Simulation summary

When Sr₃SbBO₃ (space group #194) is calculated with r2SCAN shifted to the HSE06 gap, the refractive index in the long-wavelength limit is 2.20, the ε_inf is 4.86, the refractive index at a wavelength of 589 nm is 2.39, the long-wavelength birefringence is 0.025, the birefringence at a wavelength of 589 nm is 0.066 and the Abbe number is 7.3.

When Na₂CuVF₇ (space group #62) is calculated with r2SCAN+U shifted to the HSE06 gap, the refractive index in the long-wavelength limit is 1.50, the ε_inf is 2.26, the refractive index at a wavelength of 589 nm is 1.54, the long-wavelength birefringence is 0.059, the birefringence at a wavelength of 589 nm is 0.076 and the Abbe number is 14.

We ran r2SCAN shifted to the HSE06 gap on calcium tellurite (space group #14) and found that its refractive index in the long-wavelength limit is 1.85, its ε_inf is 3.43, its refractive index at a wavelength of 589 nm is 1.89, its long-wavelength birefringence is 0.078, its birefringence at a wavelength of 589 nm is 0.087 and its Abbe number is 29.

When Fr2LiCrCl6 (space group P-3m1) is calculated with r2SCAN+U+rVV10 shifted to the HSE06 gap, the refractive index in the long-wavelength limit is 1.78, the ε_inf is 3.17, the refractive index at a wavelength of 589 nm is 1.81, the long-wavelength birefringence is 0.007, the birefringence at a wavelength of 589 nm is 0.008 and the Abbe number is 33.

When SrCa₂WO₆ (space group #146) is calculated with r2SCAN shifted to the HSE06 gap, the refractive index in the long-wavelength limit is 1.95, the ε_inf is 3.81, the refractive index at a wavelength of 589 nm is 2.00, the long-wavelength birefringence is 0.024, the birefringence at a wavelength of 589 nm is 0.025 and the Abbe number is 30.

We ran r2SCAN+rVV10 shifted to the HSE06 gap on BaSb (space group #189) and found that its refractive index in the long-wavelength limit is 2.91, its ε_inf is 8.47, its refractive index at a wavelength of 589 nm is 3.88, its long-wavelength birefringence is 0.812, its birefringence at a wavelength of 589 nm is 2.450 and its photon energy hν at the 1 per micron onset of direct absorption is 1.60 eV.

When AcCuOsO₆ (space group #1) is calculated with r2SCAN shifted to the HSE06 gap, the refractive index in the long-wavelength limit is 2.81, the ε_inf is 7.88, the refractive index at a wavelength of 589 nm is 2.64, the long-wavelength birefringence is 0.581, the birefringence at a wavelength of 589 nm is 1.177 and the photon energy hν at the 1 per micron onset of direct absorption is 1.28 eV.

We ran r2SCAN shifted to the HSE06 gap on β-Na₂CuP₂O₇ and found that its refractive index in the long-wavelength limit is 1.57, its ε_inf is 2.48, its refractive index at a wavelength of 589 nm is 1.59, its long-wavelength birefringence is 0.025, its birefringence at a wavelength of 589 nm is 0.027 and its Abbe number is 46.

We ran r2SCAN shifted to the HSE06 gap on LiGdOS (space group P4/nmm) and found that its refractive index in the long-wavelength limit is 2.19, its ε_inf is 4.79, its refractive index at a wavelength of 589 nm is 2.26, its long-wavelength birefringence is 0.077, its birefringence at a wavelength of 589 nm is 0.086 and its Abbe number is 23.

We ran r2SCAN shifted to the HSE06 gap on Rb3Y(BO3)2 (space group P-3m1) and found that its refractive index in the long-wavelength limit is 1.65, its ε_inf is 2.71, its refractive index at a wavelength of 589 nm is 1.66, its long-wavelength birefringence is 0.042, its birefringence at a wavelength of 589 nm is 0.044 and its Abbe number is 57.

When Cd₂VO₃(PO₄) (space group #8) is calculated with r2SCAN shifted to the HSE06 gap, the refractive index in the long-wavelength limit is 1.90, the ε_inf is 3.61, the refractive index at a wavelength of 589 nm is 1.95, the long-wavelength birefringence is 0.057, the birefringence at a wavelength of 589 nm is 0.060 and the Abbe number is 27.

When FrGeF₅ (space group #74) is calculated with r2SCAN shifted to the HSE06 gap, the refractive index in the long-wavelength limit is 1.44, the ε_inf is 2.08, the refractive index at a wavelength of 589 nm is 1.45, the long-wavelength birefringence is 0.010, the birefringence at a wavelength of 589 nm is 0.011 and the Abbe number is 91.

We ran r2SCAN shifted to the HSE06 gap on FeAsP (space group #31) and found that its refractive index in the long-wavelength limit is 3.94, its ε_inf is 15.6, its refractive index at a wavelength of 589 nm is 4.64, its long-wavelength birefringence is 0.217, its birefringence at a wavelength of 589 nm is 0.526 and its photon energy hν at the 1 per micron onset of direct absorption is 1.89 eV.

When LiBH₄·H₂O (space group #14) is calculated with r2SCAN+rVV10 shifted to the HSE06 gap, the refractive index in the long-wavelength limit is 1.48, the ε_inf is 2.19, the refractive index at a wavelength of 589 nm is 1.49, the long-wavelength birefringence is 0.039, the birefringence at a wavelength of 589 nm is 0.040 and the Abbe number is 55.

When Li₄AgCl₅ (space group #156) is calculated with r2SCAN shifted to the HSE06 gap, the refractive index in the long-wavelength limit is 1.63, the ε_inf is 2.67, the refractive index at a wavelength of 589 nm is 1.66, the long-wavelength birefringence is 0.021, the birefringence at a wavelength of 589 nm is 0.022 and the Abbe number is 43.

We ran r2SCAN+rVV10 shifted to the HSE06 gap on C19H16O3 (space group P-1) and found that its refractive index in the long-wavelength limit is 1.91, its ε_inf is 3.67, its refractive index at a wavelength of 589 nm is 2.10, its long-wavelength birefringence is 0.543, its birefringence at a wavelength of 589 nm is 0.823 and its photon energy hν at the 1 per micron onset of direct absorption is 2.40 eV.

When Li2MgSi (space group P-43m) is calculated with r2SCAN shifted to the HSE06 gap, the refractive index in the long-wavelength limit is 3.84, the ε_inf is 14.7, the refractive index at a wavelength of 589 nm is 5.02, the photon energy hν at the 1 per micron onset of direct absorption is 0.67 eV, the computed excess of the optical onset over the energy gap is 0.18 eV and the photon energy hν at the 10 per micron onset of direct absorption is 2.52 eV.

We ran r2SCAN shifted to the HSE06 gap on CaTbCuSe₃ (space group #63) and found that its refractive index in the long-wavelength limit is 2.63, its ε_inf is 6.89, its refractive index at a wavelength of 589 nm is 2.87, its long-wavelength birefringence is 0.059, its birefringence at a wavelength of 589 nm is 0.075 and its photon energy hν at the 1 per micron onset of direct absorption is 2.43 eV.

We ran r2SCAN+rVV10 shifted to the HSE06 gap on Al₂Se₅ (space group #87) and found that its refractive index in the long-wavelength limit is 3.01, its ε_inf is 9.07, its refractive index at a wavelength of 589 nm is 3.55, its long-wavelength birefringence is 0.844, its birefringence at a wavelength of 589 nm is 1.400 and its photon energy hν at the 1 per micron onset of direct absorption is 2.53 eV.

When Ag2PbSnBr6 (space group R-3) is calculated with r2SCAN+rVV10 shifted to the HSE06 gap, the refractive index in the long-wavelength limit is 2.30, the ε_inf is 5.27, the refractive index at a wavelength of 589 nm is 2.48, the long-wavelength birefringence is 0.042, the birefringence at a wavelength of 589 nm is 0.049 and the Abbe number is 7.8.

We ran r2SCAN+U+rVV10 shifted to the HSE06 gap on CrF₃·9H₂O (space group #146) and found that its refractive index in the long-wavelength limit is 1.43, its ε_inf is 2.04, its refractive index at a wavelength of 589 nm is 1.44, its long-wavelength birefringence is 0.009, its birefringence at a wavelength of 589 nm is 0.010 and its Abbe number is 76.

We ran r2SCAN+rVV10 shifted to the HSE06 gap on MgSbO₂Br (space group #11) and found that its refractive index in the long-wavelength limit is 2.10, its ε_inf is 4.43, its refractive index at a wavelength of 589 nm is 2.18, its long-wavelength birefringence is 0.142, its birefringence at a wavelength of 589 nm is 0.169 and its Abbe number is 21.

When InPuSn₂Cl₈ (space group #2) is calculated with r2SCAN+rVV10 shifted to the HSE06 gap, the refractive index in the long-wavelength limit is 1.93, the ε_inf is 3.73, the refractive index at a wavelength of 589 nm is 1.98, the long-wavelength birefringence is 0.070, the birefringence at a wavelength of 589 nm is 0.075 and the Abbe number is 24.

When Zn₂(O₂)F₄ (space group #12) is calculated with r2SCAN+rVV10 shifted to the HSE06 gap, the refractive index in the long-wavelength limit is 1.48, the ε_inf is 2.18, the refractive index at a wavelength of 589 nm is 1.49, the long-wavelength birefringence is 0.066, the birefringence at a wavelength of 589 nm is 0.068 and the Abbe number is 65.